AsInS in Pnma by HSE06 -> theoretical least direct gap 1.61 eV, theoretical band gap with spin-orbit coupling 1.56 eV
AgAsS2 in R-3 by r2SCAN (remark: no self-trapped carrier was found) -> hole self-trapping energy 0.00 eV